{"compound": "ordered In₀.₂₅Ga₀.₂₅Al₀.₅Sb₀.₂₅As₀.₇₅", "space_group": "Cm, monoclinic", "method": "AM05", "remark": "doubtful: the gap is so narrow that the bands may be inverted", "electron effective mass [mₑ]": 0.04}
{"compound": "Pt₅GaP", "space_group": "P4/mmm, tetragonal", "observed": "a = 3.897, c = 6.651 Å (tetragonal)", "method": "DFT-r2SCAN", "ρ_calc [g/cm^3]": 16.94, "average nearest-neighbor distance [Å]": 2.528, "cell length a [Å]": 3.913, "cell parameter along the c axis [Å]": 6.888, "average of the 12 shortest interatomic distances from the Ga site [Å]": 2.787}
{"compound": "ordered Cd₀.₅Zn₀.₅SiAs₂", "space_group": "I-4, tetragonal", "system": "+1% (100) biaxial strain", "method": "PET-MAD-S 1.6 (machine-learned potential)", "cell volume per atom [Å³ per atom]": 23}
{"compound": "TaCo2B2", "space_group": "I4/mmm", "system": "-0.75% biaxial strain in the (110) plane", "method": "DFT-r2SCAN", "lowest optical-branch frequency at the BZ center (negative for an imaginary mode) [cm⁻¹]": 158.8}